With r2SCAN + spin-orbit coupling, we obtain for electrons in MgZnS2 [Pmc21] a S at carrier concentration 1e+18 cm⁻³ and T = 900 K of -460 uV/K, a S at carrier concentration 1e+19 cm⁻³ and T = 900 K of -266 uV/K and a S at carrier concentration 1e+20 cm⁻³ and T = 900 K of -105 uV/K.